Calculations on Ga8PAs7 in Cm (+5.4% shear strain between [001] and [010]) with HSE06@PBE yield a calculated band gap of 0.7 eV.

With PBE, we obtain for Fe<sub>8</sub>Co<sub>7</sub>Ni in No. 123 (+1% biaxial strain in the (001) plane, other dimensions held) a calculated band gap of 0.0 eV.

With MACE-MPA-0 (machine-learned potential), we obtain for Cr<sub>3</sub>Fe<sub>3</sub>Bi<sub>2</sub> in No. 187 a shear modulus (Hill average) of 19.19 GPa, a Young's modulus (Hill average) of 49.34 GPa, an elastic constant C11 of 43.45 GPa, an elastic constant C12 of 26.35 GPa, an elastic constant C13 of 28.49 GPa and an elastic constant C33 of 127.4 GPa.

With PET-MAD-S 1.6 (machine-learned potential), we obtain for WMoN2 in P3m1 (+1% biaxial strain in the (0001) plane) an energy relative to the unstrained cell of 3.489 meV/atom and a mean in-plane stress, positive in tension of 5.410 GPa.

Calculations on K2Ti7Cr2O19 in C2/m with r²SCAN yield a net moment of 0.1 μB/atom.

With r²SCAN, we obtain for HfVB<sub>2</sub> in No. 31 a calculated band gap of 0.0 eV.

With SevenNet-l3i5 (machine-learned potential), we obtain for InGa<sub>4</sub>As<sub>5</sub> in No. 119 (-3% biaxial strain in the (110) plane, other dimensions held) an energy relative to the unstrained cell of 18.78 meV/atom and a mean in-plane stress, positive in tension of -4.239 GPa.

Calculations on MgBi<sub>2</sub>TiO<sub>6</sub> in No. 148 with PBEsol yield a volume of 12 Å³/atom.

With PBE+D3(BJ), we obtain for Bi<sub>4</sub>S<sub>3</sub>Te<sub>3</sub> in No. 160 a lattice constant a of 4.187 Å, a lattice constant c of 57.62 Å, a density of 7.488 g/cm³, a mean distance to the nearest neighbour of 2.953 Å, a shortest distance from Te to its first shell of neighbours of 3.017 Å and a longest distance from Te to its first shell of neighbours of 3.032 Å.

Calculations on GeSi<sub>2</sub>C<sub>3</sub> in No. 119 with PBEsol yield a lowest optical phonon at the zone centre (negative if imaginary) of 234.4 cm⁻¹.

With PBEsol, we obtain for WMo6C7 in P-6m2 (at 2 GPa) a lattice constant a of 2.885 Å, a lattice constant c of 19.63 Å, a density of 9.901 g/cm³, a mean distance to the nearest neighbour of 2.177 Å, a shortest distance from C to its first shell of neighbours of 2.175 Å and a longest distance from C to its first shell of neighbours of 2.182 Å.

With MACE-MPA-0+D3(BJ) (machine-learned potential), we obtain for Pt₃AlAgO₈ in R3m a shear modulus (Hill average) of 23.23 GPa, a Young's modulus (Hill average) of 66.27 GPa, an elastic constant C11 of 236.6 GPa, an elastic constant C12 of 129.9 GPa, an elastic constant C13 of 101.9 GPa and an elastic constant C33 of 214.7 GPa.